| Crystal | System | Method | Remark | Result |
|---|---|---|---|---|
| amorphous In2O3 | O atom (bonded to 4 In at 2.16 to 2.34 Å), defect-free, quenched sample 7 | LAK on r²SCAN geometries | such values missed their lab check; a learned potential made the glass | nuclear quadrupole coupling constant C_Q of ¹⁷O 3.30 MHz |
| gaseous NbF4(OtBu) | name: (tert-butoxo)tetrafluoroniobium | binary-encounter-Bethe (BEB) theory on G0W0 levels//ωB97X-D3(BJ) | not checked against measurements | total cross section for ionization by electron impact at 200 eV 17.7 Å²; total cross section for ionization by electron impact at 500 eV 11.1 Å²; total cross section for ionization by electron impact at 1000 eV 6.95 Å² |